Calculations on Hf2PtNiSi2 [R3m, rhombohedral] with HISS yield a hole mass (harmonic mean over directions) of 0.472 m_e, a shear modulus (Hill average) of 90.10 GPa, a Young's modulus (Hill average) of 230.9 GPa, an elastic constant C11 of 298.5 GPa, an elastic constant C12 of 120.4 GPa and an elastic constant C13 of 107.5 GPa.
Calculations on Pb4SnS4Se [Cm, monoclinic] with r2SCAN (remark: doubtful) yield a hole mass (harmonic mean over directions) of 0.136 m_e.
With AM05, we obtain for LaInZnTeSe2 [Pm] a hole mass (harmonic mean over directions) of 0.646 m_e.
Calculations on Ga2Al2BP5 [Cm] with r2SCAN yield a hole mass (harmonic mean over directions) of 0.290 m_e, a median energy of the optical transitions of 5.133 eV and an energy of mixing from Ga2Al3P5 and Ga2B3P5 in the Cm structure of 59.73 meV/atom.
Calculations on Y4Zn2SnSiN8 [Cm, monoclinic] with PBEsol yield a hole mass (harmonic mean over directions) of 2.173 m_e.
Calculations on Ag3TaSSe3 [R3m, rhombohedral] with BEEF-vdW yield a hole mass (harmonic mean over directions) of 0.752 m_e.
Calculations on CaSn2Te3 [Immm, orthorhombic] with MS1 yield a hole mass (harmonic mean over directions) of 0.102 m_e.
Calculations on WMo4S5Se5 [Cm, monoclinic] with rev-vdW-DF2 yield a hole mass (harmonic mean over directions) of 0.871 m_e.
Calculations on Ga4AlP3As2 [R3m, rhombohedral] with PBEsol yield a hole mass (harmonic mean over directions) of 0.168 m_e, a shear modulus (Hill average) of 47.55 GPa, a Young's modulus (Hill average) of 118.8 GPa, an elastic constant C11 of 151.0 GPa and an elastic constant C12 of 47.59 GPa.
Calculations on BaCaSnAsP [Cmc2_1, orthorhombic] with PBEsol yield a hole mass (harmonic mean over directions) of 0.313 m_e and an energy of mixing from BaCaSnAs2 and BaCaSnP2 in the Cmc21 structure of 12.37 meV/atom.
Calculations on Ca2AlGaAs2O2 [Cm, monoclinic] with HSE06 yield a hole mass (harmonic mean over directions) of 0.274 m_e and an energy of mixing from CaAlAsO and CaGaAsO in the P63mc structure of 0.892 meV/atom.
Calculations on a sheet of CdI2-type HfSe2 (4 monolayers) with LDA yield a hole mass (harmonic mean over directions) of 0.161 m_e.
With vdW-DF-cx, we obtain for a sheet of ZrSe2 [R-3m, rhombohedral] (3 monolayers) a hole mass (harmonic mean over directions) of 0.172 m_e.
Calculations on a sheet of NpO2F2 [R-3m, rhombohedral] (thickness 1 layer) with rVV10 (remark: doubtful: the gap is so narrow that the bands may be inverted) yield a hole mass (harmonic mean over directions) of 7.500 m_e.
With r2SCAN, we obtain for YScTa2Ir4Sb2P2 [Pm, monoclinic] a hole mass (harmonic mean over directions) of 0.662 m_e and an energy of mixing from YScTa2Ir4Sb4 and YScTa2Ir4P4 in the Pm structure of 39.01 meV/atom.
With PBEsol, we obtain for Mg6S4TeSe [P1, triclinic] a hole mass (harmonic mean over directions) of 0.628 m_e and an energy of mixing from Mg3S2Se and Mg3S2Te in the Cm structure of 0.097 meV/atom.